First-principles data

crystal	symmetry	functional	result
orthorhombic Ca<sub>6</sub>GaGe<sub>2</sub>	Immm	r2SCAN	average Ca Bader charge 1.22 e; average Ga Bader charge -2.50 e; average Ge Bader charge -2.15 e
monoclinic Al<sub>3</sub>Ga<sub>4</sub>	C2/m	r2SCAN	width of the photon-energy range with hyperbolic dispersion 0.00 eV; average interband ε₂ between 800 and 2500 nm 113